Calculated properties

| compound | space group | system | method | nucleus-to-nucleus film thickness excluding hydrogen atoms [Å] | d_min (non-H atoms only) [Å] |
|---|---|---|---|---|---|
| zinc-blende Si0.5Ge0.5 | - | (110) slab, slab thickness 15.7 Å, H-passivated | PBEsol | 13.69 | 2.389 |
| SiSn | P63mc | (10-10) surface, 7.3 Å film, hydrogen-capped | r²SCAN | 4.814 | 2.588 |